A-type Y2O3
functional: DFT-r2SCAN
net moment: 0.00 μB/atom

tetragonal MgPd (P4/mmm)
functional: DFT-r2SCAN
density: 6.93 g/cm³
cohesive energy: 3.62 eV/atom
states at Fermi level: 0.323 per eV per atom

Au on CdSe(000-1)
functional: r²SCAN with HSE06 band edges
remark: this method failed a lab check: a barrier's change between two contacts on one III–V crystal; this method failed a lab check: a barrier's change between two nitrides or other such compounds on Si or Ge
electron barrier: 0.0393 eV
hole barrier: 1.38 eV
experiment: Au on CdSe: Schottky barrier for electrons 0.49 eV (300 K, n-type)

cubic ZnS(110)/orthorhombic AlInN2(100) [wurtzite (11-20)]
functional: r²SCAN+rVV10
work of separation: 0.905 J/m²
shortest distance across: 1.96 Å
interface dipole: 1.16 eV

P42/mnm SnO2(100) on P-4m2 AlInP2(112) [zincblende (110)]
functional: r²SCAN+rVV10
work of separation: 1.43 J/m²
shortest distance across: 1.68 Å
interface dipole: 0.437 eV

body-centered cubic Li(100)/cubic CaO(100) contact, lattice match 2
functional: r²SCAN+rVV10 with HSE06 band edges
remark: this method failed a lab check: a barrier's change between two metals on one substrate
electron barrier: 1.20 eV
hole barrier: 4.11 eV

P21/m MoTe2(001) on Fm-3m Cs2PbCl6(111)
functional: r²SCAN+rVV10
remark: this method failed a lab check: work of separation
work of separation: 0.289 J/m²

In0.375Ga0.625N/In0.1875Ga0.8125N on ZnO(0001)
functional: HSE06 with spin–orbit coupling
remark: this method failed a lab check: barrier for holes
hole barrier from the first layer into the second: 0.122 eV

cubic TiN(100)/cubic BP(100)
functional: r²SCAN+rVV10
shortest distance across: 1.46 Å

Fm-3m Al(111) on R-3 ZnPdF6(01-12)
functional: r²SCAN+rVV10
remark: this method failed a lab check: work of separation
work of separation: 4.83 J/m²

Fm-3m SrF2(111) on Fm-3m BaTe(100)
functional: r²SCAN+rVV10
work of separation: 0.416 J/m²
shortest distance across: 2.64 Å
interface dipole: -0.335 eV

α-W(100)/cubic SrO(100)
functional: r²SCAN+rVV10
shortest distance across: 2.19 Å
interface dipole: 3.58 eV

rhombohedral Ba2BN2F (R-3m)
functional: DFT-PBEsol
shear modulus: 10 GPa
Young's modulus: 29 GPa

Sr0.5Pb0.5Sn0.75Ti0.25O3/K0.5Ag0.5NbO3 on SrSnO3(001)
functional: a dielectric-dependent hybrid with spin–orbit coupling
remark: this method failed a lab check: barrier for electrons
electron barrier from the first layer into the second: -1.57 eV

cubic ThO2(111)/t-HfO2(100)
functional: r²SCAN+rVV10
work of separation: 2.11 J/m²
shortest distance across: 2.08 Å
interface dipole: -0.512 eV

rhombohedral CaPdF6(01-12)/rhombohedral InF3(01-12)
functional: r²SCAN+rVV10
shortest distance across: 2.16 Å
interface dipole: -1.28 eV